Calculated properties

At the harmonic transition-state theory on rev-vdW-DF2 level, the elementary step SiH3N(CH3)2* + * → N(CH3)2* + SiH3* on tetragonal WSi2(112) with Si termination (remark: this method missed its lab check on barriers) shows a log10(k_1/s⁻¹), forward step, T = 200 °C of 6.3, a log10(k_1/s⁻¹), forward step, T = 300 °C of 7.4, a log10(k_1/s⁻¹), forward step, T = 400 °C of 8.1, a common logarithm of the rate constant of the back reaction in s⁻¹ per site, at 300 °C and unit coverages of -0.1 and a log10 of the reaction probability per incident gas molecule at 300 °C of -0.2. According to transition-state theory on r2SCAN+rVV10, MoO2Cl2 adsorbed on a full inhibitor layer of ethanol (bound by EtOH → C2H5O* + ½ H2; 4.2 per nm²) on bare (111) face of platinum (1.67 nm² cell) (remark: not checked against measurements; the reference layer relaxed to a lower form; with estimated vibrations) has an Arrhenius E_a for molecular desorption at 400 °C of 0.61 eV, a log10(ν_des / s⁻¹) for desorption of the intact molecule at 400 °C of 16.9, a log10 of the first-order rate constant for molecular desorption in s⁻¹ at 250 °C of 11.0, a log10 of the first-order rate constant for molecular desorption in s⁻¹ at 400 °C of 12.3 and a log10 of the first-order rate constant for molecular desorption in s⁻¹ at 550 °C of 13.1. At the r2SCAN+rVV10//rev-vdW-DF2 level, the net deposition reaction RuCl2(CO)3 (g) + 8 Al(CH3)3 (g) -> RuAl6 (s) + 2 AlCl (g) + 3 CO (g) + 24 CH3 (g) (remark: this method missed its lab check, putting depositions too far uphill) shows an E_elec(products) − E_elec(reactants) of 40.45 eV, a reaction free energy at 200 °C with each gas at 1 bar of 25.52 eV, a reaction free energy at 300 °C with each gas at 1 bar of 22.88 eV and a reaction free energy at 400 °C with each gas at 1 bar of 20.27 eV. At the DFT (r2SCAN) level, an O atom (neighbours Ga at 1.80 Å (which has 4 O), Ga at 2.06 Å (6 O), In at 2.11 Å (5 O); 3.51 Å from the defect) at an O vacancy (charge 0; the missing O was bonded to 1 In, 1 Ga and 2 Zn; nearest metals Zn at 1.6 Å, Zn at 1.7 Å, In at 2.1 Å, Ga at 2.9 Å and Ga at 3.7 Å) in amorphous In-Ga-Zn oxide (In:Ga:Zn = 1:1:2) (remark: such values missed their lab check; a learned potential made the glass; includes a lasting rearrangement of the glass) shows a C_Q(¹⁷O) of 4.18 MHz and an asymmetry parameter of the nuclear quadrupole interaction of 0.77. At the r2SCAN with a full core hole level, an O atom (of a hydroxyl; neighbours Ga at 1.91 Å (which has 5 O), In at 2.23 Å (6 O), Zn at 2.24 Å (6 O); H at 0.994 Å; 0.99 Å from the defect) at interstitial H (charge +1; as a hydroxyl; nearest metals Ga at 2.3 Å, Zn at 2.5 Å, In at 2.6 Å, In at 2.9 Å and Ga at 2.9 Å) in a-InGaZnO (In:Ga:Zn = 1:3:6) (1 eV broadening, energy scale calibrated to ZnO's measured peak) (remark: not checked against measurements; a learned potential made the glass) shows an O K-edge absorption cross section at the 1st of 2 peaks of 1.04 Mb and an absolute height of the 2nd of 2 peaks in the oxygen K-edge absorption spectrum of 1.40 Mb. At the r2SCAN on r2SCAN+rVV10 geometries level, a vacuum-separated HfO2 (110) slab containing 8 cation planes and constructed from the non-centrosymmetric orthorhombic structure (space group Pca2_1) (polar axis c, 1×2 cell, bare) (remark: not checked against measurements) shows a specific surface energy (mean of both faces) of 1.8 J m⁻², an excess energy over the monoclinic bulk crystal (space group P21/c) of 580.3 meV per cation, a parent-crystal ΔE vs. bulk monoclinic (P21/c) of 61.7 meV per cation and an absolute value of the vacuum-level discontinuity across the film of 0.00 eV. According to optB88-vdW//r2SCAN+rVV10, the reaction MoCl5 → MoCl4* + Cl* on wurtzite CoO(0001) with 5.7 bridging OH per nm² (a model of native cobalt oxide) (1.40 nm² cell) (remark: r2SCAN+rVV10 missed its lab check on barriers; a higher saddle may lie on the way; a lower path may exist; other bonds change too; this method nearly closes the oxide's gap) has a ΔE‡ relative to the separated reactants of -3.96 eV. At the optB88-vdW//rev-vdW-DF2 level, Si3H8 adsorbed on Ru/Si-terminated CsCl-type RuSi(110) precovered with 1.2 dmbd per nm² (1.7 nm² cell, dmbd: 2,3-dimethylbutadiene) (remark: the same calculation in rev-vdW-DF2 missed its lab check on clean surfaces; an adsorbate has partly split; it may split as it lands) shows an adsorption energy ΔE_ads (exothermic negative) of -3.29 eV.